Simulation summary

With VASP (PBEsol, Makov-Payne), we obtain for Mg–vacancy complex in HfO2 with the vacancy on an adjacent fourfold site at Δμ(O) = −3 eV a structural relaxation energy associated with the first electron of 1.09 eV and an optical trap depth of the first electron of 2.17 eV.